Calculated properties

At the PBE0-D3(BJ)/SMD//B3LYP-D4 level, the aqueous cleavage of the Si-N bond of SiH(NH2)2-NHSiH3 (a cluster model of hydrogen-rich nitride or polysilazane) by water (helped by H3PO4) (3 further explicit waters, etchant at 1 mol/L, associative path) (remark: this method missed its lab check; probably overstates the barrier, as another protonated group would leave first; another of the molecules may react from a side branch more easily; ωB97M-V's Si-N barriers are far below those from measured etch rates) shows a Gibbs energy barrier at 25 °C (largest rise from the reactants or any minimum reached first) of 48.3 kJ/mol and a log10 of the Eyring rate per bond in s⁻¹ (25 °C, 1 mol/L of etchant) of 4.3.
At the PBE0-D3(BJ)/SMD//B3LYP-D4 level, H2F3⁻-induced splitting of the B–O bond in the borosilicate glass model BF2-OSi(OH)3 under aqueous conditions (3 further explicit waters, etchant at 1 mol/L, associative path) (remark: this method missed its lab check) shows a Gibbs energy barrier at 25 °C (largest rise from the reactants or any minimum reached first, even off the path) of 89.4 kJ/mol and a log10 of the Eyring rate per bond in s⁻¹ (25 °C, 1 mol/L of etchant) of -2.9.
According to ωB97M-V/SMD//B3LYP-D4, the cleavage of the Mo–O bond by aqueous HF2⁻ in the MoO2(OH)-OMoO2OH cluster model of MoO3 (6 further explicit waters, etchant at 1 mol/L, a path on which the metal first binds the new group) (remark: this method missed its lab check; the metal has fewer neighbors than in many solids, so may react far more easily than its film; the metal may hold too few waters; ωB97M-V's barriers on metals are below measured ones; forms with a further bridge, which can be much lower, were left out) has a Gibbs energy barrier at 25 °C (largest rise from the reactants or any minimum reached first) of 29.6 kJ/mol and a log10 of the Eyring rate per bond in s⁻¹ (25 °C, 1 mol/L of etchant) of 7.6.
At the ωB97M-V/SMD//B3LYP-D4 level, the Si-Si bond-breaking attack of OH⁻(aq) on the SiH2(SiH3)-SiH3 cluster model of silicon (2 further explicit waters, etchant at 1 mol/L, associative path) (remark: this method missed its lab check) shows a Gibbs energy barrier at 25 °C (largest rise from the reactants or any minimum reached first) of 38.4 kJ/mol, a log10 of the Eyring rate per bond in s⁻¹ (25 °C, 1 mol/L of etchant) of 6.1 and a log10 of the second-order Eyring rate constant per bond in L mol⁻¹ s⁻¹ (25 °C, dilute limit) of 6.1.
According to PBE0-D3(BJ)/SMD//B3LYP-D4, the cleavage of the Si–O bond by H3PO4 in water for the SiH(GeH3)2-OH cluster model of SiGe (3 further explicit waters, etchant at 1 mol/L, an alternative to the lowest path found, associative path) (remark: this method missed its lab check; rough, as a constrained structure stands in for a saddle) has a Gibbs energy barrier at 25 °C (largest rise from the reactants or any minimum reached first) of 60.9 kJ/mol.
At the LC-ωPBE-D3(BJ)/SMD//B3LYP-D4 level, acid attack by aqueous H3O⁺ on the silicon nitride model cluster SiF3-NHSiH3 with hydrolysis of its Si–N bond (2 further explicit waters, etchant at 1 mol/L, associative path) (remark: this method missed its lab check; ωB97M-V's Si-N barriers are far below those from measured etch rates) shows a Gibbs energy barrier at 25 °C (largest rise from the reactants or any minimum reached first) of 56.6 kJ/mol and a log10 of the Eyring rate per bond in s⁻¹ (25 °C, 1 mol/L of etchant) of 2.9.
At the ωB97M-V/SMD//B3LYP-D4 level, the aqueous cleavage of the Si-O bond of SiF3-OSi(OH)3 (a cluster model of SiO2) by OH⁻ (1 further explicit water, etchant at 1 mol/L, a second alternative to the lowest path found, associative path) (remark: this method missed its lab check; with so few waters the barrier may be far off) shows a Gibbs energy barrier at 25 °C (largest rise from the reactants or any minimum reached first) of 98.9 kJ/mol.
At the PBE0-D3(BJ)/SMD//B3LYP-D4 level, the cleavage of the W–O bond by aqueous HF2⁻ in the WO2(OH)-OWO2OH cluster model of WO3 (2 further explicit waters, etchant at 1 mol/L, a path on which the metal first binds the new group) (remark: this method missed its lab check; rough, as its top isn't a saddle; the metal has fewer neighbors than in many solids, so may react far more easily than its film; the metal may hold too few waters; ωB97M-V's barriers on metals are below measured ones; forms with a further bridge, which can be much lower, were left out) shows a Gibbs energy barrier at 25 °C (largest rise from the reactants or any minimum reached first) of 34.4 kJ/mol and a log10 of the Eyring rate per bond in s⁻¹ (25 °C, 1 mol/L of etchant) of 6.8.
According to DLPNO-CCSD(T)/CBS//B3LYP-D4 plus ωB97M-V/SMD solvation, the cleavage of the Si–Ge bond by aqueous HF2⁻ in the SiH2(GeH3)-GeH3 cluster model of SiGe (1 further explicit water, etchant at 1 mol/L, associative path) (remark: this method missed its lab check; a lower path may exist; with so few waters the barrier may be far off; ωB97M-V's barriers for Ge and SiGe are far above those from measured etch rates) has a Gibbs energy barrier at 25 °C (largest rise from the reactants or any minimum reached first) of 106.2 kJ/mol and a log10 of the Eyring rate per bond in s⁻¹ (25 °C, 1 mol/L of etchant) of -5.8.
At the DLPNO-CCSD(T)/CBS//B3LYP-D4 plus ωB97M-V/SMD solvation level, the cleavage of the Si–O bond by NH3 in water for the SiF3-OSiH3 cluster model of SiO2 (3 further explicit waters, etchant at 1 mol/L, associative path) (remark: this method missed its lab check; another of the molecules may react from a side branch more easily) shows a Gibbs energy barrier at 25 °C (largest rise from the reactants or any minimum reached first) of 43.8 kJ/mol and a log10 of the Eyring rate per bond in s⁻¹ (25 °C, 1 mol/L of etchant) of 5.1.
At the r²SCAN-D4/SMD//B3LYP-D4 level, Hf-O bond breaking by F⁻(aq) in HfO2 modeled as a Hf(OH)3-OHf(OH)3 cluster (4 further explicit waters, etchant at 1 mol/L, a path on which the metal first binds the new group) (remark: this method missed its lab check; the metal has fewer neighbors than in many solids, so may react far more easily than its film; the metal may hold too few waters; ωB97M-V's barriers on metals are below measured ones; forms with a further bridge, which can be much lower, were left out) shows a Gibbs energy barrier at 25 °C (largest rise from the reactants or any minimum reached first) of 51.3 kJ/mol and a log10 of the Eyring rate per bond in s⁻¹ (25 °C, 1 mol/L of etchant) of 3.8.
At the ωB97M-V/C-PCM//B3LYP-D4 level, the cleavage of the Si–Ge bond by HF in water for the SiH2(GeH3)-GeH3 cluster model of SiGe (4 further explicit waters, etchant at 1 mol/L, associative path) (remark: this method missed its lab check; a structure keeps a stray imaginary mode; ωB97M-V's barriers for Ge and SiGe are far above those from measured etch rates) shows a Gibbs energy barrier at 25 °C (largest rise from the reactants or any minimum reached first) of 109.5 kJ/mol and a log10 of the Eyring rate per bond in s⁻¹ (25 °C, 1 mol/L of etchant) of -6.4.
According to ωB97M-V/SMD//B3LYP-D4, the aqueous cleavage of the Ge-H bond of GeH3-H by acid hydrolysis with H3O⁺ (3 further explicit waters, etchant at 1 mol/L, direct path with no adduct) (remark: this method missed its lab check; ωB97M-V's barriers for Ge and SiGe are far above those from measured etch rates) has a Gibbs energy barrier at 25 °C (largest rise from the reactants or any minimum reached first) of 144.4 kJ/mol, a log10 of the Eyring rate per bond in s⁻¹ (25 °C, 1 mol/L of etchant) of -12.5 and a log10 of the second-order Eyring rate constant per bond in L mol⁻¹ s⁻¹ (25 °C, dilute limit) of -12.5.
According to LC-ωPBE-D3(BJ)/SMD//B3LYP-D4, the aqueous-phase scission of the Si-O linkage by F⁻ in the Si(CH3)(OH)2-OSiH3 cluster representing a low-κ organosilicate dielectric (2 further explicit waters, etchant at 1 mol/L, associative path) (remark: this method missed its lab check) has a Gibbs energy barrier at 25 °C (largest rise from the reactants or any minimum reached first) of 57.7 kJ/mol and a log10 of the Eyring rate per bond in s⁻¹ (25 °C, 1 mol/L of etchant) of 2.7.
At the r²SCAN-D4/SMD//B3LYP-D4 level, the aqueous oxidation of the Si-P bond of SiH2(OH)-PH2 (a cluster model of phosphorus-doped silicon) by H2O2 with HF (3 further explicit waters, etchant at 1 mol/L, its parts already together, an alternative to the lowest path found, multistep oxidation) (remark: this method missed its lab check) shows a Gibbs energy barrier at 25 °C (largest rise from the reactants or any minimum reached first) of 60.9 kJ/mol.
According to LC-ωPBE-D3(BJ)/SMD//B3LYP-D4, Si-O bond breaking by F⁻(aq) in SiO2 modeled as a Si(OH)2F-OSi(OH)3 cluster (4 further explicit waters, etchant at 1 mol/L, associative path) (remark: this method missed its lab check) has a Gibbs energy barrier at 25 °C (largest rise from the reactants or any minimum reached first) of 66.8 kJ/mol and a log10 of the Eyring rate per bond in s⁻¹ (25 °C, 1 mol/L of etchant) of 1.1.
At the PBE0-D3(BJ)/SMD//B3LYP-D4 level, the aqueous cleavage of the Ge-Ge bond of Ge(OGeH3)(GeH3)2-GeH3 (a cluster model of germanium under its native oxide) by HF (3 further explicit waters, etchant at 1 mol/L, direct path with no adduct) (remark: this method missed its lab check; ωB97M-V's barriers for Ge and SiGe are far above those from measured etch rates) shows a Gibbs energy barrier at 25 °C (largest rise from the reactants or any minimum reached first) of 142.5 kJ/mol and a log10 of the Eyring rate per bond in s⁻¹ (25 °C, 1 mol/L of etchant) of -12.2.
According to ωB97M-V/SMD//B3LYP-D4, the aqueous cleavage of the Si-N bond of Si(NH2)(OH)2-NH2 (a cluster model of silicon nitride) by H3PO4 with H3O⁺ (3 further explicit waters, etchant at 1 mol/L, its parts already together, associative path) (remark: this method missed its lab check; ωB97M-V's Si-N barriers are far below those from measured etch rates) has a Gibbs energy barrier at 25 °C (largest rise from the reactants or any minimum reached first) of 34.0 kJ/mol and a log10 of the Eyring rate per bond in s⁻¹ (25 °C, 1 mol/L of preassociated etchant) of 6.8.
According to ωB97M-V/SMD//B3LYP-D4, the aqueous-phase attack of the HF2⁻ ion that cleaves the Si–N bond of Si(NH2)2(OH)-NHSiH3 (a cluster representing silicon nitride) (2 further explicit waters, etchant at 1 mol/L, an alternative to the lowest path found, associative path) (remark: this method missed its lab check; ωB97M-V's Si-N barriers are far below those from measured etch rates) has a Gibbs energy barrier at 25 °C (largest rise from the reactants or any minimum reached first) of 87.5 kJ/mol.
At the r²SCAN-D4/SMD//B3LYP-D4 level, the cleavage of the Ta–O bond by aqueous HF2⁻ in the TaO(OH)2-OTaO(OH)2 cluster model of Ta2O5 (4 further explicit waters, etchant at 1 mol/L, an alternative to the lowest path found, a path on which the metal first binds the new group) (remark: this method missed its lab check; rough, as a constrained structure stands in for a saddle; the metal has fewer neighbors than in many solids, so may react far more easily than its film; the metal may hold too few waters; ωB97M-V's barriers on metals are below measured ones; forms with a further bridge, which can be much lower, were left out) shows a Gibbs energy barrier at 25 °C (largest rise from the reactants or any minimum reached first) of 64.3 kJ/mol.
According to ωB97M-V/C-PCM//B3LYP-D4, the aqueous cleavage of the Si-O bond of SiF-O at a corner of the cube Si8O12, whose other corners bear H (a cluster model of SiO2) by HF (3 further explicit waters, etchant at 1 mol/L, associative path) (remark: this method missed its lab check) has a Gibbs energy barrier at 25 °C (largest rise from the reactants or any minimum reached first) of 77.7 kJ/mol and a log10 of the Eyring rate per bond in s⁻¹ (25 °C, 1 mol/L of etchant) of -0.8.
At the ωB97M-V/C-PCM//B3LYP-D4 level, the B-O bond-breaking reaction in wet etching of borosilicate glass (modeled as a B(OH)2-OSi(OH)3 cluster) by aqueous HF (4 further explicit waters, etchant at 1 mol/L, an alternative to the lowest path found, associative path) (remark: this method missed its lab check) shows a Gibbs energy barrier at 25 °C (largest rise from the reactants or any minimum reached first) of 56.7 kJ/mol.
At the ωB97M-V/SMD//B3LYP-D4 level, Ge-Si bond breaking by acid hydrolysis (H3O⁺, aqueous) in the Ge(OH)3-SiH3 cluster model of SiGe (3 further explicit waters, etchant at 1 mol/L, an alternative to the lowest path found, direct path with no adduct) (remark: this method missed its lab check; probably too high, as the hydronium must stay beside the bond; ωB97M-V's barriers for Ge and SiGe are far above those from measured etch rates) shows a Gibbs energy barrier at 25 °C (largest rise from the reactants or any minimum reached first) of 232.1 kJ/mol.
According to ωB97M-V/SMD//B3LYP-D4, the aqueous cleavage of the Si-C bond of SiF3-CH2Cl (a cluster model of a low-k film, as made or after a plasma) by OH⁻ (3 further explicit waters, etchant at 1 mol/L, associative path) (remark: this method missed its lab check) has a Gibbs energy barrier at 25 °C (largest rise from the reactants or any minimum reached first) of 125.4 kJ/mol, a log10 of the Eyring rate per bond in s⁻¹ (25 °C, 1 mol/L of etchant) of -9.2 and a log10 of the second-order Eyring rate constant per bond in L mol⁻¹ s⁻¹ (25 °C, dilute limit) of 3.1.
According to ωB97M-V/C-PCM//B3LYP-D4, Si–Ge bond oxidation by aqueous H2O2/HF in the Si(GeH3)3-GeH3 cluster model of SiGe (3 further explicit waters, etchant at 1 mol/L, its parts already together, one-step oxidation) (remark: this method missed its lab check; ωB97M-V's barriers for Ge and SiGe are far above those from measured etch rates) has a Gibbs energy barrier at 25 °C (largest rise from the reactants or any minimum reached first) of 156.3 kJ/mol and a log10 of the Eyring rate per bond in s⁻¹ (25 °C, 1 mol/L of preassociated etchant) of -14.6.
At the LC-ωPBE-D3(BJ)/SMD//B3LYP-D4 level, the aqueous cleavage of the Si-Ge bond of SiH(OH)2-GeH3 (a cluster model of SiGe) by HF2⁻ with NH4⁺ (3 further explicit waters, etchant at 1 mol/L, its parts already together, associative path) (remark: this method missed its lab check; ωB97M-V's barriers for Ge and SiGe are far above those from measured etch rates) shows a Gibbs energy barrier at 25 °C (largest rise from the reactants or any minimum reached first) of 67.1 kJ/mol and a log10 of the Eyring rate per bond in s⁻¹ (25 °C, 1 mol/L of preassociated etchant) of 1.0.
According to PBE0-D3(BJ)/SMD//B3LYP-D4, the H3PO4-assisted hydrolysis of the Si–Si bond in the silicon cluster model SiH2(OH)-SiH3 in aqueous solution (3 further explicit waters, etchant at 1 mol/L, an alternative to the lowest path found, associative path) (remark: this method missed its lab check) has a Gibbs energy barrier at 25 °C (largest rise from the reactants or any minimum reached first) of 118.8 kJ/mol.
At the ωB97M-V/C-PCM//B3LYP-D4 level, the oxidation of the Ge–Ge bond in the germanium cluster model Ge(OH)F2–GeH3 by peracetic acid in aqueous solution (3 further explicit waters, etchant at 1 mol/L, multistep oxidation) (remark: this method missed its lab check; B3LYP-D4 and ωB97M-V disagree, so the saddle may be misplaced; ωB97M-V's barriers for Ge and SiGe are far above those from measured etch rates) shows a Gibbs energy barrier at 25 °C (largest rise from the reactants or any minimum reached first) of 99.7 kJ/mol and a log10 of the Eyring rate per bond in s⁻¹ (25 °C, 1 mol/L of etchant) of -4.7.
According to ωB97M-V/C-PCM//B3LYP-D4, H2O2/HCl oxidation of the Si-H bond in the SiGe cluster model SiH(GeH3)2-H, in water (3 further explicit waters, etchant at 1 mol/L, its parts already together, one-step oxidation) (remark: this method missed its lab check; probably too high, as this functional overestimates saddles with a long O-O bond) has a Gibbs energy barrier at 25 °C (largest rise from the reactants or any minimum reached first) of 143.1 kJ/mol and a log10 of the Eyring rate per bond in s⁻¹ (25 °C, 1 mol/L of preassociated etchant) of -12.3.
At the PBE0-D3(BJ)/SMD//B3LYP-D4 level, Ge-Si bond breaking by H2O, with assistance from H3PO4, in the water-solvated GeH2(OH)-SiH3 cluster model of SiGe (3 further explicit waters, etchant at 1 mol/L, direct path with no adduct) (remark: this method missed its lab check; ωB97M-V's barriers for Ge and SiGe are far above those from measured etch rates) shows a Gibbs energy barrier at 25 °C (largest rise from the reactants or any minimum reached first) of 161.9 kJ/mol and a log10 of the Eyring rate per bond in s⁻¹ (25 °C, 1 mol/L of etchant) of -15.6.
At the ωB97M-V/SMD//B3LYP-D4 level, the aqueous cleavage of the Si-O bond of Si(OSiH3)2(O⁻)-OSiH3 (a cluster model of SiO2 in an alkali) by F⁻ (3 further explicit waters, etchant at 1 mol/L, associative path) (remark: this method missed its lab check; a structure keeps a stray imaginary mode; continuum solvation is poor at so high a charge) shows a Gibbs energy barrier at 25 °C (largest rise from the reactants or any minimum reached first) of 75.2 kJ/mol, a log10 of the Eyring rate per bond in s⁻¹ (25 °C, 1 mol/L of etchant) of -0.4 and a log10 of the second-order Eyring rate constant per bond in L mol⁻¹ s⁻¹ (25 °C, dilute limit) of -0.4.
According to ωB97M-V/SMD//B3LYP-D4, Mo-O bond breaking by acid hydrolysis (H3O⁺, aqueous) in the MoO2(OH)-OMoO2OH cluster model of MoO3 (4 further explicit waters, etchant at 1 mol/L, hydrolysis) (remark: this method missed its lab check; the metal has fewer neighbors than in many solids, so may react far more easily than its film; the metal may hold too few waters; ωB97M-V's barriers on metals are below measured ones; forms with a further bridge, which can be much lower, were left out) has a Gibbs energy barrier at 25 °C (largest rise from the reactants or any minimum reached first) of 42.8 kJ/mol and a log10 of the Eyring rate per bond in s⁻¹ (25 °C, 1 mol/L of etchant) of 5.3.